With PBE0, we obtain for W5Si3-type V5Si3 a V spin magnetic moment ms of 0.00 Bohr magnetons.

With vdW-DF-cx, we obtain for VAu2 [Cmcm] a V spin magnetic moment ms of 1.79 Bohr magnetons.